tetragonal Al28Si6P21 (P-4m2) by r2SCAN → mass per unit volume 2.36 g/cc, decomposition energy (negative if stable) 44 meV/atom, energy of cohesion 4.16 eV per atom, D(EF) 0.08 per eV per atom
rhombohedral Ga4CdSb4Se (R3m) by Boltzmann equation in r2SCAN+rVV10 → relative coherence contribution to the lattice thermal conductivity at 300 K (BTE, r2SCAN) 0.80 %, ratio of largest to smallest principal lattice thermal conductivity at 300 K from the phonon Boltzmann equation at the r²SCAN level 1.71, lattice thermal conductivity along the least conductive direction at 300 K (BTE, r2SCAN) 7.54 W/mK, mean phonon Γ/ω at 300 K (r2SCAN BTE) 0.90 %, orientation-averaged phonon thermal conductivity at 300 K from r²SCAN Boltzmann transport calculations 11.10 W/mK